Calculations on a substitutional bismuth impurity at the tin site (Bi(Sn)) in monoclinic Be2Sn2AsP3 (C2) with the study of a defect (r2SCAN, along one configuration coordinate) yield a defect emission linewidth (FWHM) at T = 300 K of 0.23 eV and a total Huang-Rhys (HR) factor of the defect centre of 4.1.

With r²SCAN, we obtain for orthorhombic PdGeS (Pca21) a magnetization M of 0.00 μB per atom.

With RPBE, we obtain for hexagonal YRh6Sb4(10-11) (P-6m2) a RPBE-calculated adsorption energy E_ads for CO of -2.10 eV.

Calculations on ScZr2N (P63/mmc) with PBEsol (remark: the magnetic order is undecided) yield a maximum local magnetic moment of 0.13 μB, a μ_0M of 0.05 T, a Fermi-level spin polarization magnitude of 38 % and a magnetic energy difference ΔE = E_other − E_FM (lowest-energy other order) of 2 meV per magnetic atom.

With HSE06, as a correction to r2SCAN+rVV10, we obtain for monoclinic AgCdAlTe3(010) (Cm) an IP (HSE06, most stable facet) of 5.23 eV and an E_vac − E_C (HSE06) of 3.78 eV.

With r²SCAN, we obtain for tetragonal InAlSb2 (P-4m2) a formation energy E_f of the most favorable swap defect between two different elements of -0.04 eV.

With r²SCAN, we obtain for orthorhombic KGe2N3 (Cmc21) an atomic volume of 13.1 Å³/atom.

Calculations on triclinic CaFeAsO5 (P-1) with r2SCAN+U yield a maximum local magnetic moment of 3.75 μB, a μ_0M of 0.00 T and a magnetic energy difference ΔE = E_other − E_FM (lowest-energy other order) of -19.7 meV per magnetic atom.

Calculations on La3PS2 (Immm) (no spin) with r²SCAN yield a theoretical density of 5.39 g/cm3, a cohesive energy E_c of 5.79 eV atom⁻¹ and a N(E_F) of 0.419 per eV per atom.

Calculations on CuAl2-type Ta2Ni(101) (no spin) with r²SCAN yield a vacuum work function of 4.34 eV.

Calculations on Hf2MnSi2 (C2/m) with r²SCAN yield a maximum local magnetic moment of 2.60 μB, a μ_0M of 0.00 T, a Fermi-level spin polarization magnitude of 0.00 % and a magnetic energy difference ΔE = E_other − E_FM (lowest-energy other order) of -10 meV per magnetic atom.

Calculations on Ti4MoTe4 (I4/m) with PBEsol yield a magnetization M of 0.00 μB per atom.

Calculations on monoclinic Sc3MoN4 (C2/m) with r²SCAN yield a bulk elastic modulus of 230 GPa.

With HSE06, we obtain for wurtzite-derived Mg2SbN3 (Cmc21) a magnetization M of 0.00 μB per atom.

With r2SCAN with the RPA's correction, we obtain for a neutral N vacancy in Y3Hf5N8 (R-3m) a N vacancy formation energy with RPA correction of 3.85 eV.

With r²SCAN, we obtain for the (100) face of LuAP (LuAP) (remark: about 0.6 eV less on a face of like energy) an electron affinity (semilocal DFT) of 0.30 eV and an ionization potential (semilocal DFT) of 7.08 eV.